Computed values

ZrIr2As2 (I4/mmm) (on the lattice of ZrCo2As2) was studied in MS-PBEl, where its density of states within about 0.2 eV of the Fermi level equals 0.645 states/eV per atom.

Within MS2, tetragonal intermetallic Ni3Cu (P4/mmm) is found to have a density of states within about 0.2 eV of the Fermi level of 0.843 states/eV per atom, a mean Fermi velocity of 3.409 10⁵ m/s, a spin polarisation near the Fermi level of -61.57 % and a largest spin moment on one atom of 0.767 μB.

BaPt2Zn2 (I4/mmm) (at 3 GPa) was studied in LDA, where its density of states within about 0.2 eV of the Fermi level equals 0.372 states/eV per atom.

MoNb6In (Pm-3) was studied in MS2 (remark: doubtful), where its density of states within about 0.2 eV of the Fermi level equals 0.750 states/eV per atom.

tetragonal intermetallic CoNiCd2 (P4/mmm) was studied in OFR2, where its density of states within about 0.2 eV of the Fermi level equals 0.796 states/eV per atom and its mean Fermi velocity equals 2.545 10⁵ m/s.

orthorhombic intermetallic LiSc2In (Cmcm) was studied in HSEsol, where its density of states within about 0.2 eV of the Fermi level equals 0.401 states/eV per atom.

Within r2SCAN, ZrTaAg (P4/nmm) is found to have a density of states within about 0.2 eV of the Fermi level of 0.858 states/eV per atom, a Drude plasma energy (mean over directions) of 4.693 eV, a Drude plasma energy (in the basal plane) of 5.074 eV, a Drude plasma energy (along c) of 3.821 eV, a resistivity times mean free path, ρλ (mean over directions) of 10.21 10⁻¹⁶ Ω m² and a resistivity times mean free path, ρλ (in the basal plane) of 8.534 10⁻¹⁶ Ω m².

Within SOGGA, InSn (I41/amd) is found to have a density of states within about 0.2 eV of the Fermi level of 0.473 states/eV per atom and a mean Fermi velocity of 12.21 10⁵ m/s.

orthorhombic intermetallic TiIrRhPt (Pmmm) (uniaxially strained by +3% along [100]) was studied in vdW-DF3-opt2, where its density of states within about 0.2 eV of the Fermi level equals 0.548 states/eV per atom, its mean Fermi velocity equals 4.948 10⁵ m/s, its energy relative to the unstrained cell equals 12.15 meV/atom and its uniaxial stress, positive in tension equals 8.909 GPa.

B2 HfCo (lattice fixed to that of CoIn) was studied in HISS, where its density of states within about 0.2 eV of the Fermi level equals 0.231 states/eV per atom, its spin polarisation near the Fermi level equals 86.56 % and its largest spin moment on one atom equals 1.796 μB.

Within HSE03, LaCuGa2 (R-3m) is found to have a density of states within about 0.2 eV of the Fermi level of 0.408 states/eV per atom and a mean Fermi velocity of 6.254 10⁵ m/s.

β-WP2 was studied in r2SCAN, where its density of states within about 0.2 eV of the Fermi level equals 0.166 states/eV per atom, its Drude plasma energy (mean over directions) equals 2.371 eV and its resistivity times mean free path, ρλ (mean over directions) equals 41.42 10⁻¹⁶ Ω m².